formula & space group & case & method & remark & result \\
\hline
orthorhombic Pb3HfNb2O9 & Cmmm & +2.4% biaxial strain in the (001) plane, other dimensions held & PBE & doubtful & elastic strain energy 18.95 meV/atom \\
trigonal PbSiP2 & P3m1 & +0.8% biaxial strain in the (0001) plane & PBE+D3 & - & elastic strain energy 1.297 meV/atom; avg. in-plane stress (+ = tension) 0.977 GPa \\
GaSe & - & sheet, -1.2% biaxial strain in its plane & AM05 & - & elastic strain energy 2.446 meV/atom; avg. in-plane σ_2D (tension > 0) -1.086 N/m \\
orthorhombic As4S4TeSe & Imm2 & +3% uniaxial strain along [100] & r2SCAN+D3(BJ) & - & elastic strain energy 5.208 meV/atom; σ (uniaxial, tension positive) 1.942 GPa \\